Computed values

Na3FeS3 [P2_1/c, no. 14] was studied in r²SCAN, where its pressure derivative of the band gap equals -33.3 meV/GPa, its calculated change in band gap per unit volumetric strain equals 0.97 eV, its calculated direct-gap volume deformation potential aV equals 0.78 eV, its slope of ln(magnetic moment) vs. ln(volume) equals 0.06 and its hydrostatic bulk modulus equals 29.1 GPa.